Simulation summary

K2NaLiSSe in Pmm2, -1% biaxial strain in the (100) plane by r²SCAN => lattice constant a 4.579 Å, lattice constant b 4.507 Å, lattice constant c 7.262 Å, density 2.428 g/cm³, mean distance to the nearest neighbour 2.881 Å, shortest distance from K to its first shell of neighbours 3.224 Å
AlCu in P6/mmm, No. 191 by r²SCAN => lattice constant a 4.993 Å, density 5.049 g/cm³, mean distance to the nearest neighbour 2.505 Å, shortest distance from Al to its first shell of neighbours 2.497 Å, longest distance from Al to its first shell of neighbours 2.521 Å [experimental value: AlCu (body-centered orthorhombic): density 5.13 g/cm³]
Mg2NiO3 in P-3m1, No. 164 by HSE06 => lattice constant a 2.972 Å, lattice constant c 7.221 Å, density 4.669 g/cm³, mean distance to the nearest neighbour 2.091 Å, mean distance from Ni to its 6 nearest neighbours 2.099 Å
In4PAs2Sb in P-4m2 by r²SCAN => lattice constant a 4.367 Å, lattice constant c 12.32 Å, density 5.385 g/cm³, mean distance to the nearest neighbour 2.650 Å